DFT results

RuCoGeSi (space group P2₁), (1 0 0) facet, slab thickness = 13.9 Å / r2SCAN / total magnetic moment per atom 0.21 μB/atom